Computed values

Calculations on Ti3RuAl3Sn2 (P-62m, #189) with DFT (PBEsol) yield an elastic constant C33 of 173.4 GPa, an elastic constant C44 of 66.64 GPa, a Poisson's ratio (Hill average) of 0.310, a longitudinal speed of sound in a polycrystal of 5.373 km/s, a transverse speed of sound in a polycrystal of 2.817 km/s and an elastic Debye temperature of 361.1 K.
Calculations on hcp silver (+2.25% shear strain between [11-20] and [0001]) with EAM (force field) (remark: without LO-TO splitting) yield a highest zone-center phonon of 172 cm⁻¹.
With optB86b-vdW, we obtain for Li3AgCl4 (R3m, #160) a calculated smallest direct gap of 2.685 eV.
With hybrid DFT (HSE06), we obtain for Pd5Sn (R32, #155) a density of states within about 0.2 eV of the Fermi level of 0.413 states/eV per atom.
With hybrid DFT (HSE06), we obtain for ordered Mg0.25Cd0.5Hg0.25Te (P-42m, #111) a calculated band gap of 1.42 eV.
Calculations on Ca6HfSe2S6 (Fm-3m) with rev-vdW-DF2 yield a volume of 24.6 Å³ per atom.
Calculations on Na2PbHgCl6 (R3, #146) (+1.5% uniaxial strain along [1-100], other dimensions held) with DFT (r2SCAN) yield a mean distance to the nearest neighbour of 2.726 Å, a shortest distance from Pb to its first shell of neighbours of 2.837 Å and a longest distance from Pb to its first shell of neighbours of 2.980 Å.
With DFT (r2SCAN), we obtain for K2PbSSe (P21/m, #11) an electron effective mass of 0.48 electron masses.
Calculations on RhCu2In (P4/mmm, #123) (-1.2% uniaxial strain along [001]) with TM yield a density of states within about 0.2 eV of the Fermi level of 0.271 states/eV per atom, a mean Fermi velocity of 6.320 10⁵ m/s, an energy relative to the unstrained cell of 0.946 meV/atom and a uniaxial stress, positive in tension of -1.495 GPa.
With DFT (PBEsol), we obtain for ordered Mg0.25Zn0.75Se0.5S0.25Te0.25 (Cm, #8) (remark: without LO-TO splitting) a highest zone-center phonon of 331 cm⁻¹.
Calculations on ZrAg5Ga (P4/mmm, #123) with SevenNet-0 (machine-learned potential) yield an elastic constant C44 of 23.75 GPa, a Poisson's ratio (Hill average) of 0.410, a longitudinal speed of sound in a polycrystal of 3.545 km/s, a transverse speed of sound in a polycrystal of 1.387 km/s and an elastic Debye temperature of 174.1 K.
With rigid-ion Morse (force field), we obtain for Ba2SrO3 (P-3m1) a lowest optical phonon at the zone centre (negative if imaginary) of 80.54 cm⁻¹.
With hybrid DFT (HSE06), we obtain for Pb5HgSe6 (C2/m, #12) a density of 8.315 g/cm³, a mean distance to the nearest neighbour of 2.954 Å, a lattice constant a of 7.496 Å, a lattice constant b of 12.87 Å, a lattice constant c of 7.533 Å and a β of the conventional cell of 109.9 °.
Calculations on RbNa2P (R-3m) with BEEF-vdW (remark: without LO-TO splitting) yield a highest zone-center phonon of 214 cm⁻¹.
With r2SCAN+D3(BJ), we obtain for Sn3S5Se (P31m, #157) (+0.75% biaxial strain in the (0001) plane) a lowest optical phonon at the zone centre (negative if imaginary) of 70.55 cm⁻¹.
Calculations on NiAg5 (Cmmm, #65) with hybrid DFT (HSE06) yield a lowest optical phonon at the zone centre (negative if imaginary) of 92.80 cm⁻¹.